Crystal	Symmetry	Functional	B_0 [GPa]
Cs3RbS2	P-4m2, #115	PBEsol	16
Co3MoW	Cc, #9	PET-OMat-S (machine-learned potential)	253
Mg6O5Se	C2/m, #12	MACE-MPA-0 (machine-learned potential)	112
TlMgBiI6	P312	r2SCAN	15